Calculated properties

Crystal  Case  Functional  Remark  Total electron-impact ionization cross section at 10 eV [Å²]  Total electron-impact ionization cross section at 12 eV [Å²]  Total electron-impact ionization cross section at 15 eV [Å²]  Total electron-impact ionization cross section at 20 eV [Å²]  Total electron-impact ionization cross section at 30 eV [Å²]  Total electron-impact ionization cross section at 50 eV [Å²]
gaseous TiHCl2  name: dichlorohydridotitanium  binary-encounter-Bethe (BEB) theory on G0W0 levels//ωB97X-D3(BJ)  not checked against measurements  0.0175  0.141  1.69  4.44  7.84  10.4